Relaxed structures from a DFT study of interstitial F at the Ga core of the 30° Shockley partial in GaAs (F-43m)

They can include metastable forms and reference structures, such as a clean host or a free molecule. Learned potentials proposed many of the starting structures, and made any amorphous part.

The defect in the perfect supercell (As288FGa288), relaxed in r2SCAN:
577
Lattice="20.8284 -19.6372 0 20.8284 19.6372 0 0 0 16.0337" pbc="T T T"
Ga 27.77 -9.794 -0.002
As 13.949 12.23 -0.002
Ga 33.498 -6.504 1.897
Ga 19.673 -16.363 2.002
As 19.673 -13.908 2.002
As 26.611 -13.914 2.002
Ga 15.043 -13.093 2.002
Ga 21.987 -13.091 2.002
As 15.044 -10.637 2.002
As 21.987 -10.636 2.002
As 28.919 -10.647 1.999
Ga 10.415 -9.82 2.002
Ga 17.358 -9.82 2.002
Ga 24.301 -9.818 2
As 10.416 -7.364 2.002
As 17.358 -7.364 2.002
As 24.303 -7.364 2.002
Ga 26.626 -6.558 1.981
Ga 12.729 -6.546 2.002
Ga 19.672 -6.548 2.002
As 5.788 -4.091 2.002
As 12.73 -4.091 2.002
As 19.672 -4.092 2.002
As 26.603 -4.097 2.009
Ga 8.101 -3.273 2.002
Ga 15.044 -3.274 2.002
Ga 21.987 -3.276 2.002
Ga 28.907 -3.26 2.008
Ga 35.89 -3.259 2.019
As 1.158 -0.819 2.002
As 8.102 -0.818 2.002
As 15.045 -0.818 2.002
As 21.988 -0.82 2.002
As 28.931 -0.806 2.008
As 35.879 -0.805 1.998
Ga 3.471 -0.002 2.002
Ga 10.415 0 2.002
Ga 17.36 -0.001 2.002
Ga 24.304 -0.003 2.002
Ga 31.258 -0.011 1.978
Ga 38.188 0.005 2.001
As 3.471 2.453 2.002
As 10.416 2.455 2.002
As 17.36 2.454 2.002
As 24.303 2.453 2.002
As 31.245 2.451 2.001
As 38.19 2.46 2.002
Ga 5.784 3.27 2.002
Ga 12.73 3.274 2.002
Ga 19.674 3.272 2.002
Ga 26.617 3.272 2.002
Ga 33.557 3.27 2
As 12.731 5.728 2.001
As 19.673 5.727 2.002
As 26.616 5.728 2.002
As 33.558 5.727 2.002
Ga 8.095 6.542 2.002
Ga 15.047 6.541 2.008
Ga 21.987 6.545 2.002
Ga 28.93 6.544 2.002
As 15.048 8.99 2.013
As 21.988 9 2.002
As 28.93 9.001 2.002
Ga 10.406 9.797 2.019
Ga 17.357 9.819 2.003
Ga 24.3 9.818 2.002
As 17.37 12.274 2.012
As 24.302 12.274 2.002
Ga 19.677 13.09 2.008
Ga 26.615 13.091 2.002
As 19.674 15.546 2.001
Ga 21.985 16.363 2.001
As 31.215 -7.407 2.052
As 33.592 -4.049 2.055
As 20.83 -17.183 4.006
Ga 23.143 -16.365 4.007
As 16.201 -13.909 4.006
As 23.143 -13.91 4.006
Ga 18.514 -13.092 4.006
Ga 25.457 -13.091 4.007
As 11.572 -10.637 4.006
As 18.515 -10.637 4.006
As 25.457 -10.637 4.006
Ga 13.886 -9.82 4.006
Ga 20.829 -9.82 4.006
Ga 27.773 -9.818 4.005
As 13.886 -7.364 4.006
As 20.829 -7.365 4.006
As 27.758 -7.363 4.009
Ga 30.075 -6.559 4.026
Ga 9.258 -6.546 4.006
Ga 16.2 -6.547 4.006
Ga 23.145 -6.548 4.005
As 9.259 -4.091 4.006
As 16.201 -4.092 4.006
As 23.138 -4.093 4.009
As 30.091 -4.094 3.998
As 37.044 -4.096 4.013
Ga 4.63 -3.273 4.006
Ga 11.572 -3.273 4.006
Ga 18.515 -3.274 4.006
Ga 25.452 -3.278 4.009
Ga 32.408 -3.26 4.026
As 4.631 -0.818 4.006
As 11.573 -0.818 4.006
As 18.516 -0.819 4.006
As 25.46 -0.82 4.007
As 32.396 -0.806 4.008
As 39.345 -0.819 4.005
Ga 0 -0.002 4.006
Ga 6.944 0 4.007
Ga 13.887 0 4.006
Ga 20.831 -0.002 4.006
Ga 27.774 0.004 4.008
Ga 34.714 -0.004 4.005
As 6.945 2.455 4.006
As 13.888 2.454 4.006
As 20.831 2.454 4.006
As 27.772 2.459 4.008
As 34.715 2.455 4.005
Ga 9.258 3.274 4.007
Ga 16.203 3.27 4.008
Ga 23.145 3.271 4.006
Ga 30.088 3.27 4.004
Ga 37.028 3.271 4.006
As 9.26 5.728 4.006
As 16.205 5.723 4.01
As 23.145 5.727 4.006
As 30.087 5.727 4.005
Ga 11.577 6.541 4.011
Ga 18.517 6.546 4.007
Ga 25.458 6.545 4.006
Ga 32.401 6.544 4.006
As 11.582 8.99 4.013
As 18.517 9 4.007
As 25.459 9.001 4.006
Ga 13.889 9.843 4.009
Ga 20.83 9.817 4.007
Ga 27.772 9.818 4.006
As 13.864 12.29 3.962
As 20.837 12.273 4.009
As 27.773 12.274 4.006
Ga 16.178 13.08 4.008
Ga 23.147 13.091 4.008
As 23.146 15.546 4.005
Ga 18.521 16.36 4.011
Ga 19.671 -16.366 6.01
As 19.672 -13.91 6.011
As 26.616 -13.909 6.01
Ga 15.043 -13.093 6.011
Ga 21.986 -13.093 6.011
As 15.043 -10.637 6.01
As 21.985 -10.638 6.011
As 28.931 -10.636 6.01
Ga 10.415 -9.819 6.01
Ga 17.357 -9.82 6.011
Ga 24.3 -9.82 6.011
As 10.416 -7.364 6.01
As 17.356 -7.364 6.01
As 24.295 -7.365 6.013
As 31.25 -7.363 6.018
Ga 33.574 -6.559 5.993
Ga 12.729 -6.546 6.01
Ga 19.671 -6.547 6.01
Ga 26.609 -6.549 6.013
As 5.789 -4.091 6.01
As 12.73 -4.091 6.01
As 19.67 -4.092 6.011
As 26.616 -4.092 6.01
As 33.56 -4.097 6.018
Ga 8.102 -3.273 6.01
Ga 15.044 -3.274 6.01
Ga 21.984 -3.275 6.013
Ga 28.936 -3.28 6.003
Ga 35.873 -3.278 6.009
As 1.16 -0.818 6.01
As 8.102 -0.818 6.01
As 15.045 -0.819 6.01
As 21.987 -0.819 6.011
As 28.93 -0.82 6.01
As 35.872 -0.82 6.01
Ga 3.472 0 6.011
Ga 10.416 0 6.011
Ga 17.36 -0.002 6.011
Ga 24.303 -0.002 6.01
Ga 31.243 0.004 6.012
Ga 38.185 -0.004 6.01
As 3.473 2.455 6.01
As 10.417 2.455 6.011
As 17.361 2.452 6.011
As 24.302 2.454 6.01
As 31.242 2.46 6.012
As 38.186 2.453 6.01
Ga 5.787 3.274 6.011
Ga 12.732 3.27 6.012
Ga 19.674 3.272 6.011
Ga 26.615 3.274 6.012
Ga 33.558 3.271 6.01
As 12.734 5.723 6.013
As 19.675 5.726 6.011
As 26.615 5.729 6.011
As 33.558 5.728 6.01
Ga 8.103 6.547 6.01
Ga 15.046 6.548 6.011
Ga 21.988 6.545 6.011
Ga 28.929 6.546 6.009
As 15.045 9.001 6.008
As 21.989 9 6.01
As 28.93 9.002 6.01
Ga 10.419 9.819 6.01
Ga 17.357 9.819 6.012
Ga 24.301 9.818 6.011
As 17.358 12.273 6.008
As 24.305 12.273 6.011
Ga 19.671 13.089 6.011
Ga 26.617 13.091 6.011
As 19.68 15.545 6.013
Ga 21.99 16.363 6.012
As 20.83 -17.183 8.014
Ga 23.143 -16.365 8.015
As 16.2 -13.911 8.014
As 23.144 -13.91 8.015
Ga 18.514 -13.093 8.015
Ga 25.459 -13.091 8.015
As 11.572 -10.636 8.014
As 18.514 -10.638 8.015
As 25.459 -10.636 8.015
Ga 13.886 -9.819 8.015
Ga 20.828 -9.82 8.015
Ga 27.774 -9.817 8.015
As 13.886 -7.364 8.014
As 20.824 -7.365 8.015
As 27.773 -7.362 8.015
Ga 9.259 -6.546 8.015
Ga 16.2 -6.547 8.015
Ga 23.138 -6.547 8.015
Ga 30.093 -6.549 8.015
As 9.259 -4.091 8.014
As 16.199 -4.091 8.015
As 23.144 -4.092 8.015
As 30.087 -4.091 8.014
As 37.032 -4.094 8.014
Ga 4.633 -3.273 8.015
Ga 11.573 -3.273 8.015
Ga 18.513 -3.275 8.015
Ga 25.461 -3.276 8.015
Ga 32.405 -3.281 8.014
As 4.631 -0.818 8.014
As 11.574 -0.818 8.014
As 18.517 -0.82 8.015
As 25.458 -0.819 8.014
As 32.399 -0.82 8.014
As 39.344 -0.82 8.014
Ga 0 -0.002 8.014
Ga 6.944 0.001 8.015
Ga 13.889 -0.003 8.015
Ga 20.831 -0.001 8.015
Ga 27.775 -0.005 8.015
Ga 34.714 -0.005 8.014
As 6.945 2.456 8.015
As 13.89 2.451 8.015
As 20.831 2.454 8.014
As 27.773 2.454 8.014
As 34.714 2.453 8.014
Ga 9.26 3.274 8.015
Ga 16.203 3.273 8.015
Ga 23.145 3.271 8.015
Ga 30.085 3.277 8.015
Ga 37.028 3.27 8.014
As 9.26 5.729 8.015
As 16.203 5.727 8.015
As 23.146 5.727 8.014
As 30.085 5.732 8.014
Ga 11.575 6.547 8.015
Ga 18.517 6.546 8.015
Ga 25.458 6.547 8.015
Ga 32.4 6.545 8.015
As 11.576 9 8.015
As 18.517 9 8.014
As 25.459 9.002 8.014
Ga 13.892 9.82 8.015
Ga 20.83 9.818 8.015
Ga 27.773 9.818 8.015
As 13.886 12.274 8.015
As 20.831 12.273 8.014
As 27.775 12.274 8.014
Ga 16.201 13.085 8.015
Ga 23.144 13.09 8.015
As 23.15 15.546 8.014
Ga 18.515 16.361 8.014
Ga 19.671 -16.366 10.019
As 19.672 -13.91 10.018
As 26.616 -13.909 10.019
Ga 15.043 -13.093 10.019
Ga 21.986 -13.092 10.019
As 15.043 -10.637 10.019
As 21.985 -10.637 10.019
As 28.931 -10.636 10.019
Ga 10.415 -9.819 10.019
Ga 17.357 -9.82 10.019
Ga 24.3 -9.82 10.02
As 10.416 -7.363 10.019
As 17.356 -7.364 10.019
As 24.295 -7.365 10.017
As 31.25 -7.363 10.011
Ga 33.575 -6.559 10.039
Ga 12.729 -6.546 10.019
Ga 19.671 -6.547 10.02
Ga 26.609 -6.549 10.018
As 5.789 -4.091 10.019
As 12.73 -4.091 10.019
As 19.67 -4.092 10.018
As 26.616 -4.092 10.019
As 33.56 -4.097 10.01
Ga 8.102 -3.273 10.019
Ga 15.044 -3.274 10.02
Ga 21.985 -3.275 10.018
Ga 28.936 -3.28 10.027
Ga 35.873 -3.278 10.02
As 1.16 -0.818 10.018
As 8.102 -0.818 10.019
As 15.045 -0.819 10.02
As 21.987 -0.819 10.018
As 28.93 -0.82 10.019
As 35.872 -0.82 10.018
Ga 3.473 0 10.019
Ga 10.416 0 10.019
Ga 17.36 -0.002 10.019
Ga 24.303 -0.002 10.02
Ga 31.243 0.004 10.017
Ga 38.185 -0.004 10.019
As 3.473 2.455 10.018
As 10.417 2.455 10.019
As 17.361 2.452 10.018
As 24.302 2.454 10.018
As 31.242 2.46 10.016
As 38.186 2.453 10.019
Ga 5.787 3.274 10.019
Ga 12.732 3.27 10.018
Ga 19.674 3.272 10.019
Ga 26.615 3.274 10.017
Ga 33.558 3.271 10.019
As 12.734 5.723 10.016
As 19.675 5.726 10.018
As 26.615 5.729 10.018
As 33.558 5.728 10.018
Ga 8.103 6.548 10.02
Ga 15.046 6.548 10.019
Ga 21.988 6.545 10.019
Ga 28.929 6.546 10.02
As 15.044 9.002 10.021
As 21.989 9 10.018
As 28.93 9.002 10.019
Ga 10.419 9.819 10.02
Ga 17.357 9.819 10.018
Ga 24.301 9.818 10.019
As 17.358 12.274 10.021
As 24.305 12.273 10.017
Ga 19.671 13.089 10.019
Ga 26.617 13.091 10.018
As 19.68 15.545 10.015
Ga 21.99 16.363 10.017
As 20.83 -17.183 12.023
Ga 23.143 -16.365 12.023
As 16.201 -13.909 12.023
As 23.143 -13.91 12.023
Ga 18.515 -13.092 12.023
Ga 25.457 -13.091 12.024
As 11.572 -10.636 12.023
As 18.515 -10.637 12.023
As 25.457 -10.637 12.024
Ga 13.886 -9.82 12.023
Ga 20.829 -9.82 12.024
Ga 27.773 -9.818 12.025
As 13.886 -7.364 12.023
As 20.829 -7.365 12.023
As 27.758 -7.363 12.02
Ga 30.075 -6.559 12.004
Ga 9.258 -6.546 12.023
Ga 16.2 -6.547 12.024
Ga 23.145 -6.548 12.026
As 9.259 -4.091 12.023
As 16.201 -4.092 12.023
As 23.138 -4.092 12.02
As 30.091 -4.094 12.03
As 37.044 -4.096 12.015
Ga 4.63 -3.273 12.023
Ga 11.573 -3.273 12.024
Ga 18.516 -3.274 12.024
Ga 25.452 -3.278 12.021
Ga 32.408 -3.259 12.002
As 4.631 -0.818 12.023
As 11.573 -0.818 12.023
As 18.517 -0.819 12.023
As 25.46 -0.82 12.022
As 32.395 -0.805 12.02
As 39.345 -0.819 12.023
Ga 0 -0.001 12.023
Ga 6.944 0 12.023
Ga 13.888 0 12.024
Ga 20.831 -0.002 12.024
Ga 27.774 0.004 12.021
Ga 34.714 -0.004 12.024
As 6.945 2.455 12.023
As 13.888 2.454 12.024
As 20.831 2.454 12.023
As 27.772 2.46 12.02
As 34.715 2.455 12.023
Ga 9.259 3.274 12.023
Ga 16.203 3.27 12.022
Ga 23.146 3.271 12.024
Ga 30.088 3.27 12.025
Ga 37.028 3.272 12.023
As 9.26 5.728 12.024
As 16.205 5.723 12.02
As 23.145 5.727 12.023
As 30.087 5.728 12.023
Ga 11.577 6.542 12.019
Ga 18.517 6.546 12.023
Ga 25.458 6.545 12.024
Ga 32.401 6.544 12.024
As 11.583 8.99 12.016
As 18.517 9 12.022
As 25.459 9.001 12.023
Ga 13.889 9.844 12.022
Ga 20.83 9.818 12.022
Ga 27.772 9.818 12.024
As 20.837 12.273 12.019
As 27.773 12.274 12.023
Ga 16.177 13.08 12.021
Ga 23.147 13.091 12.021
As 23.146 15.546 12.023
Ga 18.521 16.36 12.018
As 13.862 12.291 12.069
Ga 19.674 -16.362 14.027
As 19.673 -13.908 14.027
As 26.611 -13.914 14.027
Ga 15.043 -13.093 14.028
Ga 21.987 -13.091 14.028
As 15.043 -10.637 14.027
As 21.987 -10.636 14.027
As 28.919 -10.647 14.031
Ga 10.415 -9.819 14.028
Ga 17.358 -9.82 14.028
Ga 24.301 -9.818 14.03
As 10.416 -7.364 14.027
As 17.358 -7.364 14.027
As 24.304 -7.364 14.028
As 31.214 -7.408 13.976
Ga 26.626 -6.558 14.05
Ga 12.729 -6.546 14.028
Ga 19.672 -6.548 14.028
As 5.788 -4.091 14.027
As 12.73 -4.091 14.027
As 19.672 -4.092 14.027
As 26.603 -4.096 14.02
As 33.592 -4.046 13.972
Ga 8.101 -3.273 14.028
Ga 15.044 -3.274 14.028
Ga 21.987 -3.276 14.028
Ga 28.907 -3.259 14.021
Ga 35.891 -3.258 14.01
As 1.159 -0.819 14.027
As 8.102 -0.818 14.027
As 15.045 -0.818 14.027
As 21.988 -0.82 14.027
As 28.931 -0.805 14.02
As 35.879 -0.805 14.03
Ga 3.471 -0.002 14.027
Ga 10.415 0.001 14.028
Ga 17.36 -0.001 14.028
Ga 24.304 -0.003 14.028
Ga 38.188 0.005 14.028
As 3.471 2.453 14.027
As 10.416 2.455 14.027
As 17.36 2.454 14.027
As 24.303 2.453 14.027
As 31.245 2.451 14.028
As 38.19 2.46 14.027
Ga 5.784 3.27 14.028
Ga 12.73 3.274 14.028
Ga 19.674 3.272 14.028
Ga 26.617 3.272 14.028
Ga 33.557 3.27 14.03
As 12.731 5.728 14.028
As 19.673 5.727 14.027
As 26.616 5.728 14.027
As 33.558 5.727 14.027
Ga 8.095 6.542 14.029
Ga 15.047 6.542 14.022
Ga 21.987 6.545 14.028
Ga 28.93 6.545 14.028
As 15.048 8.991 14.016
As 21.988 9 14.027
As 28.93 9.001 14.027
Ga 10.406 9.796 14.011
Ga 17.357 9.819 14.027
Ga 24.3 9.818 14.027
As 17.37 12.274 14.016
As 24.302 12.274 14.027
Ga 19.677 13.09 14.022
Ga 26.615 13.091 14.028
As 19.674 15.546 14.027
Ga 21.985 16.363 14.028
Ga 33.494 -6.501 14.139
Ga 31.258 -0.011 14.051
As 20.83 -17.183 16.031
Ga 23.143 -16.365 16.032
As 16.201 -13.91 16.031
As 23.144 -13.91 16.031
Ga 18.514 -13.092 16.032
Ga 25.457 -13.09 16.032
As 11.573 -10.637 16.031
As 18.515 -10.637 16.031
As 25.461 -10.636 16.032
Ga 13.886 -9.82 16.032
Ga 20.829 -9.82 16.032
As 13.887 -7.364 16.031
As 20.829 -7.364 16.032
As 27.823 -7.347 16.032
Ga 9.258 -6.546 16.032
Ga 16.201 -6.547 16.032
Ga 23.145 -6.55 16.032
Ga 30.21 -6.505 16.032
F 32.403 -5.722 16.029
As 9.259 -4.091 16.031
As 16.201 -4.091 16.031
As 23.143 -4.093 16.031
As 37.023 -4.094 16.031
As 30.025 -4.049 16.031
Ga 32.402 -3.421 16.031
Ga 4.629 -3.273 16.031
Ga 11.572 -3.273 16.032
Ga 18.516 -3.274 16.032
Ga 25.46 -3.277 16.032
As 32.402 -0.878 16.031
As 4.63 -0.818 16.031
As 11.573 -0.818 16.031
As 18.517 -0.819 16.031
As 25.46 -0.82 16.031
As 39.344 -0.819 16.031
Ga -0.001 -0.002 16.031
Ga 6.944 0 16.032
Ga 13.887 0 16.032
Ga 20.832 -0.002 16.032
Ga 27.776 -0.003 16.032
Ga 34.688 -0.011 16.031
As 6.944 2.454 16.031
As 13.888 2.454 16.031
As 20.831 2.454 16.031
As 27.774 2.455 16.031
As 34.715 2.451 16.031
Ga 9.259 3.275 16.032
Ga 16.203 3.273 16.032
Ga 23.146 3.271 16.032
Ga 30.09 3.27 16.031
Ga 37.026 3.27 16.031
As 9.259 5.728 16.032
As 16.202 5.727 16.031
As 23.145 5.727 16.031
As 30.087 5.727 16.031
Ga 18.515 6.546 16.032
Ga 25.458 6.545 16.032
Ga 32.401 6.544 16.032
Ga 11.573 6.557 16.032
As 11.574 9.009 16.031
As 18.516 9.001 16.031
As 25.459 9.001 16.031
Ga 13.907 9.797 16.032
Ga 20.828 9.819 16.032
Ga 27.772 9.818 16.032
As 20.831 12.274 16.031
As 27.773 12.274 16.031
Ga 16.227 13.078 16.031
Ga 23.143 13.09 16.031
As 23.145 15.546 16.031
Ga 18.505 16.359 16.031
